Computed values

Task: estimate the CHGNet 0.3.0+D3(BJ) (machine-learned potential) result for cubic AgBr4Cu3 [P-43m] (ε_biax = +2% in the (001) plane).
Answer: energy difference ΔE with respect to the unstrained lattice 0.072 meV atom⁻¹ and average of the two in-plane principal stresses (tension taken as positive) 0.017 GPa

Task: estimate the MACE-MPA-0 (machine-learned potential) result for trigonal K2O9W3 [P-3m1] (-1.5% uniaxial deformation along [11-20]).
Answer: energy difference ΔE with respect to the unstrained lattice 1.839 meV atom⁻¹ and σ (uniaxial, tension positive) -2.930 GPa